DFT results

TiGeO4 [I-4, #82] / r2SCAN / modulus of rigidity (Hill average) 9.94 GPa / Hill-averaged Young's modulus 22.74 GPa / second-order elastic constant C11 35.96 GPa / second-order elastic constant C12 -16.26 GPa / second-order elastic constant C13 5.93 GPa
Ag7Cd [Fm-3m] / HSE06 (remark: doubtful) / modulus of rigidity (Hill average) 11.86 GPa / Hill-averaged Young's modulus 33.98 GPa / second-order elastic constant C11 87.97 GPa / second-order elastic constant C44 28.48 GPa / ν_H 0.433 / v_L (polycrystal) 3.171 km/s
ordered Ba0.8Sr0.2O [I4/m, #87] / MACE-MPA-0 (machine-learned potential) / modulus of rigidity (Hill average) 36.79 GPa / Hill-averaged Young's modulus 93.07 GPa / second-order elastic constant C11 116.4 GPa / second-order elastic constant C12 41.21 GPa / second-order elastic constant C13 39.58 GPa / second-order elastic constant C33 119.8 GPa
VPb2 [P6222] / MACE-MPA-0 (machine-learned potential) (remark: not the ground state; doubtful: it relaxed to a cell whose proportions differ from the given one's by over 8%) / modulus of rigidity (Hill average) 10.98 GPa / Hill-averaged Young's modulus 30.26 GPa / second-order elastic constant C11 53.54 GPa / second-order elastic constant C12 33.52 GPa / second-order elastic constant C13 32.55 GPa / second-order elastic constant C33 70.94 GPa
SrB6 [Pm-3m] / r2SCAN / modulus of rigidity (Hill average) 119.5 GPa / Hill-averaged Young's modulus 284.3 GPa / second-order elastic constant C11 434.1 GPa / second-order elastic constant C12 12.35 GPa / second-order elastic constant C44 80.08 GPa / ν_H 0.190
Rb4CdZnSn2 [C2/m, #12] / SG4 / modulus of rigidity (Hill average) 6.70 GPa / Hill-averaged Young's modulus 17.20 GPa / ν_H 0.284 / v_L (polycrystal) 2.361 km/s / speed of sound (shear waves, polycrystal) 1.297 km/s
ordered In0.8Ga0.2Sb [I-4, #82] / PBEsol / modulus of rigidity (Hill average) 22.21 GPa / Hill-averaged Young's modulus 57.09 GPa / second-order elastic constant C11 69.24 GPa / second-order elastic constant C12 29.21 GPa / second-order elastic constant C13 34.33 GPa / second-order elastic constant C33 64.57 GPa
Au2AlGaO4 [R-3m, #166], cell parameters taken from Ag2AlGaO4 / PBEsol / modulus of rigidity (Hill average) 67.34 GPa / Hill-averaged Young's modulus 180.5 GPa / second-order elastic constant C11 294.1 GPa / second-order elastic constant C12 107.5 GPa / second-order elastic constant C13 112.6 GPa
Mg2Zn5S5Se2 [R3m] / PET-OMat-S (machine-learned potential) / modulus of rigidity (Hill average) 26.22 GPa / Hill-averaged Young's modulus 68.67 GPa / second-order elastic constant C11 102.8 GPa / second-order elastic constant C12 41.61 GPa / second-order elastic constant C13 35.13 GPa / second-order elastic constant C33 110.9 GPa
EuCo4Sb3 [P4/mmm] / MACE-MPA-0 (machine-learned potential) / modulus of rigidity (Hill average) 27.07 GPa / Hill-averaged Young's modulus 72.46 GPa / second-order elastic constant C11 119.1 GPa / second-order elastic constant C12 36.43 GPa / second-order elastic constant C13 65.34 GPa / second-order elastic constant C33 100.8 GPa
Co3Cu [Pmmn] / EAM (force field) / modulus of rigidity (Hill average) 65.19 GPa / Hill-averaged Young's modulus 173.6 GPa / highest phonon frequency at q = 0 for the cell used in the calculation 310.2 cm⁻¹ / ν_H 0.332 / v_L (polycrystal) 5.411 km/s / speed of sound (shear waves, polycrystal) 2.715 km/s
Ba2SnBi5 [I4mm, #107], cell parameters taken from Ba2AlBi5 / PET-OMat-S (machine-learned potential) / modulus of rigidity (Hill average) 10.88 GPa / Hill-averaged Young's modulus 29.28 GPa / second-order elastic constant C11 70.67 GPa / second-order elastic constant C12 38.32 GPa / second-order elastic constant C13 13.39 GPa / second-order elastic constant C33 38.03 GPa
Ni2CuAl [P2/m, #10] / MACE-MPA-0 (machine-learned potential) / modulus of rigidity (Hill average) 50.75 GPa / Hill-averaged Young's modulus 137.2 GPa / ν_H 0.352 / v_L (polycrystal) 5.493 km/s / speed of sound (shear waves, polycrystal) 2.623 km/s / Debye temperature from elastic constants 386.9 K
YGa2AlN4 [I-4, #82] / SevenNet-l3i5 (machine-learned potential) / modulus of rigidity (Hill average) 56.00 GPa / Hill-averaged Young's modulus 149.3 GPa / second-order elastic constant C11 207.1 GPa / second-order elastic constant C12 125.0 GPa / second-order elastic constant C13 129.0 GPa / second-order elastic constant C33 171.0 GPa
Ti8NiCd3 [P4/mmm, #123] / PET-OMat-S (machine-learned potential) / modulus of rigidity (Hill average) 38.39 GPa / Hill-averaged Young's modulus 101.0 GPa / second-order elastic constant C11 169.0 GPa / second-order elastic constant C12 27.77 GPa / second-order elastic constant C13 76.87 GPa / second-order elastic constant C33 120.0 GPa
PbGe3 [R3m] / PET-OMAD-S (machine-learned potential) / modulus of rigidity (Hill average) 21.25 GPa / Hill-averaged Young's modulus 55.63 GPa / second-order elastic constant C11 78.34 GPa / second-order elastic constant C12 33.18 GPa / second-order elastic constant C13 30.97 GPa / second-order elastic constant C33 90.28 GPa
Ga5Al2P4Sb3 [R3m, #160] / PET-OMAD-S (machine-learned potential) / modulus of rigidity (Hill average) 31.94 GPa / Hill-averaged Young's modulus 81.92 GPa / second-order elastic constant C11 106.2 GPa / second-order elastic constant C12 40.58 GPa / second-order elastic constant C13 35.55 GPa / second-order elastic constant C33 130.0 GPa
MgCdPt3Si [R3m] / PET-OMAD-S (machine-learned potential) / modulus of rigidity (Hill average) 66.24 GPa / Hill-averaged Young's modulus 175.3 GPa / second-order elastic constant C11 272.2 GPa / second-order elastic constant C12 120.1 GPa / second-order elastic constant C13 98.93 GPa / second-order elastic constant C33 308.8 GPa
Ta4Mo3 [R3m, #160] / PET-OMAD-S (machine-learned potential) / modulus of rigidity (Hill average) 59.62 GPa / Hill-averaged Young's modulus 163.5 GPa / E − E(C2/m) 60.97 meV/atom / ν_H 0.371 / v_L (polycrystal) 4.478 km/s / speed of sound (shear waves, polycrystal) 2.026 km/s
Hf2TiO [Cc, #9] / MACE-MPA-0 (machine-learned potential) / modulus of rigidity (Hill average) 54.59 GPa / Hill-averaged Young's modulus 147.4 GPa / ν_H 0.350 / v_L (polycrystal) 4.671 km/s / speed of sound (shear waves, polycrystal) 2.244 km/s / Debye temperature from elastic constants 297.4 K
CaAuGa6 [P4/mmm, #123] / MACE-MPA-0 (machine-learned potential) / modulus of rigidity (Hill average) 18.32 GPa / Hill-averaged Young's modulus 49.36 GPa / second-order elastic constant C11 70.90 GPa / second-order elastic constant C12 36.19 GPa / second-order elastic constant C13 48.66 GPa / second-order elastic constant C33 81.49 GPa
ScMoFe [Imma, #74] / SevenNet-0 (machine-learned potential) / modulus of rigidity (Hill average) 25.58 GPa / Hill-averaged Young's modulus 71.45 GPa / ν_H 0.397 / v_L (polycrystal) 4.766 km/s / speed of sound (shear waves, polycrystal) 1.972 km/s / Debye temperature from elastic constants 260.7 K
RuPd3Ir2Si3 [Amm2] / PET-OMat-S (machine-learned potential) / modulus of rigidity (Hill average) 48.23 GPa / Hill-averaged Young's modulus 134.3 GPa / ν_H 0.392 / v_L (polycrystal) 4.880 km/s / speed of sound (shear waves, polycrystal) 2.054 km/s / Debye temperature from elastic constants 284.6 K
Fr2TiH6 [P-3m1, #164], cell parameters taken from Fr2HfH6 / PBEsol / modulus of rigidity (Hill average) 7.58 GPa / Hill-averaged Young's modulus 18.45 GPa / second-order elastic constant C11 27.77 GPa / second-order elastic constant C12 9.08 GPa / second-order elastic constant C13 5.31 GPa
Fe5RhPt2 [P3m1, #156] / MACE-MPA-0 (machine-learned potential) / modulus of rigidity (Hill average) 39.66 GPa / Hill-averaged Young's modulus 109.8 GPa / second-order elastic constant C11 228.5 GPa / second-order elastic constant C12 156.6 GPa / second-order elastic constant C13 98.43 GPa / second-order elastic constant C33 259.3 GPa
Sc2Pt2Ge3 [Cmcm, #63] / PET-OMat-S (machine-learned potential) / modulus of rigidity (Hill average) 39.07 GPa / Hill-averaged Young's modulus 105.5 GPa / ν_H 0.351 / v_L (polycrystal) 4.306 km/s / speed of sound (shear waves, polycrystal) 2.064 km/s / Debye temperature from elastic constants 263.4 K
BaSrCuAsO [P-1, #2] / SevenNet-0+D3(BJ) (machine-learned potential) / modulus of rigidity (Hill average) 22.65 GPa / Hill-averaged Young's modulus 57.37 GPa / highest phonon frequency at q = 0 for the cell used in the calculation 421.4 cm⁻¹ / ν_H 0.267 / v_L (polycrystal) 3.564 km/s / speed of sound (shear waves, polycrystal) 2.010 km/s
CsGeBiI6 [P-31m, #162] / MACE-MPA-0 (machine-learned potential) / modulus of rigidity (Hill average) 2.33 GPa / Hill-averaged Young's modulus 6.39 GPa / highest phonon frequency at q = 0 for the cell used in the calculation 186.4 cm⁻¹ / E − E(P312 ordering) 48.87 meV/atom / ν_H 0.373 / v_L (polycrystal) 1.646 km/s
Y4Zn3Ga [R-3m, #166] / PET-OMat-S (machine-learned potential) / modulus of rigidity (Hill average) 34.73 GPa / Hill-averaged Young's modulus 86.84 GPa / second-order elastic constant C11 111.4 GPa / second-order elastic constant C12 34.77 GPa / second-order elastic constant C13 27.31 GPa / second-order elastic constant C33 119.8 GPa
La5Ag4Al [P4/mmm] / PET-OMAD-S (machine-learned potential) / modulus of rigidity (Hill average) 8.75 GPa / Hill-averaged Young's modulus 24.87 GPa / second-order elastic constant C11 52.52 GPa / second-order elastic constant C12 50.20 GPa / second-order elastic constant C13 54.58 GPa / second-order elastic constant C33 64.41 GPa
Zn2HgS2Te [I-4m2, #119] / PET-OMat-S (machine-learned potential) / modulus of rigidity (Hill average) 22.22 GPa / Hill-averaged Young's modulus 58.29 GPa / second-order elastic constant C11 89.21 GPa / second-order elastic constant C12 22.81 GPa / second-order elastic constant C13 42.77 GPa / second-order elastic constant C33 69.36 GPa
CdMgTiSe4 [I-4] / MACE-MPA-0 (machine-learned potential) / modulus of rigidity (Hill average) 12.28 GPa / Hill-averaged Young's modulus 30.63 GPa / second-order elastic constant C11 35.61 GPa / second-order elastic constant C12 14.15 GPa / second-order elastic constant C13 12.75 GPa / second-order elastic constant C33 31.24 GPa